Calculated properties

According to HSE06 hybrid DFT, Al1 Zn1 (I41/amd) has a calculated band-gap energy of 0.0 eV.